Computed values

Crystal  Symmetry  System  Theory  Remark  Result  measured
Rb₃In₂Bi₃  Cmcm  -  r2SCAN+rVV10  -  electronic density of states N(EF) with SO coupling 0.05 per eV per atom  -
low albite (NaAlSi₃O₈)  -  at 300 K  r²SCAN  -  κ_lat (a axis) 2.0 W m⁻¹ K⁻¹  thermal conductivity 2.2 W/(m K) (albite)
Ba₂AuSn  P4/mmm  -  r²SCAN  -  absolute value of eQV_zz/h at the gold nucleus 28.0 MHz; max. NQR freq. (Au) 14.0 MHz  -
Pb₅Zr₄TiO₁₅  Cm  conduction electrons  r2SCAN with spin–orbit coupling  -  thermopower S with 1e+18 carriers/cm³ at 900 K -677 μV/K; thermopower S with 1e+19 carriers/cm³ at 900 K -479 μV/K; thermopower S with 1e+20 carriers/cm³ at 900 K -285 μV/K; thermopower S with 1e+21 carriers/cm³ at 900 K -111 μV/K  -
BeP₂  P4₁2₁2  -  HSE06 with spin–orbit coupling  -  intrinsic Seebeck coefficient at 900 K -46 μV/K  -
Re₂SbO₆  C2/c  conduction electrons  HSE06 with spin–orbit coupling  -  thermopower S with 1e+18 carriers/cm³ at 600 K -6 μV/K; thermopower S with 1e+19 carriers/cm³ at 600 K -6 μV/K; thermopower S with 1e+21 carriers/cm³ at 600 K -3 μV/K  -
zircon-type YbPO₄  -  -  r²SCAN  -  ytterbium 5d occupation number per atom 1.2; Yb 5d-band center vs. VBM (occupied states) -3.70 eV; ytterbium 4f occupation number per atom 13; Yb 4f-band center vs. VBM (occupied states) -1.35 eV; phosphorus 3p occupation number per atom 1.0; P 3p-band center vs. VBM (occupied states) -5.29 eV  -
Y₂MgCo₉  R3m  -  r²SCAN  -  ΔE_hull 15 meV atom⁻¹; electronic DOS g(EF) 0.66 per eV per atom; bare linear specific-heat coefficient γb 18.7 mJ/(mol K²)  -
Rh2O3(II)-type Al₂O₃  -  Ti_Al, in the growth that favours it most  r2SCAN with HSE06 band edges  -  formation energy for EF in the middle of the band gap 0.67 eV  -
LaN2  C2/c  -  r²SCAN  -  daylight transmittance of a 10 nm film 75 %  -
VSb2 on β-Ga2O3(100)  -  -  r²SCAN  -  interface energy per unit area 0.95 J m-2  -
β-V2O5  P21/m  S on O's site, site 2e at 0.68 0.25 0.0, in equilibrium with the phases into which the crystal would decompose  r2SCAN+rVV10 with HSE06 band edges  -  defect formation energy ΔHD,q (q = +2, EF = EV) -0.04 eV  -
alpha-CuInSe₂  -  Mg_In  HSE06  -  (−1/0) acceptor level above the valence band 0.03 eV; (−1/0) acceptor level below the conduction band 0.82 eV  -
AgAuGa  P-6m2  -  r²SCAN  -  electric field gradient Vzz at Ag -0.19 ×10²¹ V/m²; electric field gradient Vzz at Au 3.36 ×10²¹ V/m²; asymmetry parameter of the electric field gradient at Au 0.00; absolute value of eQV_zz/h at the gold nucleus 44.4 MHz; max. NQR freq. (Au) 22.2 MHz  -
WS₂/BiTeCl vdW heterojunction  -  -  r2SCAN+rVV10 with HSE06 band edges  unreliable, as it has next to no gap; this method failed a lab check: barrier for holes  barrier height for holes going from the bottom layer to the top layer -1.308 eV  -
Li2CeSnCl8  P-1  -  r2SCAN+rVV10 shifted to the HSE06 gap  -  RI at 589 nm 1.24; direct optical absorption coefficient α at λ = 589 nm 5.0 per μm  -
CsTlRuBr6  P312  -  r2SCAN+rVV10 shifted to the HSE06 gap  -  RI at 589 nm 0.93  -
Ba2Y2O5  C2/m  interstitial Ba, in the growth that favours it most  r2SCAN with HSE06 band edges  further charges may be stable  defect formation energy ΔHD,q (q = +2, EF = EV) -3.14 eV  -
NdOs₄As₁₂  Im-3  osmium-189 Mössbauer spectra  r²SCAN  -  Mössbauer quadrupole coupling of osmium 10.86 mm/s; electric field gradient Vzz at Os 15.2 ×10²¹ V/m²; asymmetry parameter of the electric field gradient at Os 0.00  -
Tl2RhBr6  Fm-3m  -  HSE06  -  computed band-gap energy 0.2 eV  -
BiSbS₃  Pnma  -  r2SCAN with spin–orbit coupling  The undoped crystal's own electrons and holes change the coefficient by 10 μV/K or more up to 10¹⁸ per cm³ at 900 K, and the second set's often at heavier doping and lower temperature too. Those values hang on the gap, and on giving electrons and holes the same relaxation time. r2SCAN usually makes a gap too narrow. HSE06 gives these bands a gap of 1.39 eV  intrinsic Seebeck coefficient along the c axis at 900 K 59 μV/K  -
LaHfIr2Al  I-4m2  -  r²SCAN  -  electric field gradient Vzz at Hf 13.2 ×10²¹ V/m²  -
Pd₃PtIn₂Te₆  P-3m1  -  r2SCAN+rVV10  -  electric field gradient Vzz at Pt 6.93 ×10²¹ V/m²; asymmetry parameter of the electric field gradient at Pt 0.00  -
K₂RaPb₄  C2/c  -  r²SCAN  -  asymmetry parameter of the electric field gradient at Ra 0.11  -
Hf₃Ti₂Pt₃  P6₃/mcm  -  r²SCAN  -  electric field gradient Vzz at Hf -10.6 ×10²¹ V/m²; asymmetry parameter of the electric field gradient at Hf 0.01; absolute value of eQV_zz/h at the hafnium nucleus 865 MHz; max. NQR freq. (Hf) 185 MHz  -
Hf₃Ir₂PdAl₃  P-62m  -  r²SCAN  -  electric field gradient Vzz at Hf 18.7 ×10²¹ V/m²; absolute value of eQV_zz/h at the hafnium nucleus 1524 MHz; max. NQR freq. (Hf) 327 MHz; electric field gradient Vzz at Ir 45.5 ×10²¹ V/m²; asymmetry parameter of the electric field gradient at Ir 0.00  -
Zr2WCo3  R-3m  -  r²SCAN  -  antiferromagnetic ordering temperature 334 K; paramagnetic Curie–Weiss temperature 194 K  -
BaTiO₃  C222₁  Nb_Ti, site 4a at 0.03 0 0  r2SCAN with HSE06 band edges  further charges may be stable  (0/+1) donor level below the conduction band 0.10 eV  -
Fe(O₂)F₂  P-1  -  r2SCAN+U+rVV10  -  mean net atomic charge of Fe from Bader analysis 1.60 e; mean net atomic charge of O from Bader analysis -0.01 e; mean net atomic charge of F from Bader analysis -0.79 e  -
Cd4BeTe5  I-4  -  r2SCAN+rVV10  -  one-dimensional rms displacement of Cd atoms at 0 K 0.048 angstrom; one-dimensional rms displacement of Be atoms at 0 K 0.074 angstrom; one-dimensional rms displacement of Te atoms at 0 K 0.041 angstrom  -
BaZn3Sn4O12  Im-3  Sb on Sn's site, in the growth that favours it most  r2SCAN with HSE06 band edges  further charges may be stable  formation energy for EF in the middle of the band gap -1.17 eV  -
Hf2FePd9  P4/mmm  -  r2SCAN with spin–orbit coupling  -  μ_orb of Fe (spins ∥ b) 0.071 Bohr magnetons  -